formula & symmetry & theory & largest lasting moment of a d shell in the paramagnet [μB] & largest instantaneous moment of a d shell [μB] & mass enhancement of the quasiparticles \\
\hline
Cu$_2$OSe & Cc & PBEsol+DMFT & 0.013 & 0.409 & 1.007 \\